Simulation summary

With optB86b-vdW, we obtain for Al2Te3 bilayer of the α-In2Se3 type, fourfold faces on the outside, going from AbBcA BaCcB to AbBcA CbAaC stacking by sliding (site order: bottom to top, uppercase = anion) (remark: not checked against measurements; sensitive to the choice of valence shells; a change to the β form may be easier than sliding) a barrier to relative in-plane translation of the layers of 21.73 meV per unit cell and an E_barrier/A for interlayer sliding of 1.501 meV Å⁻².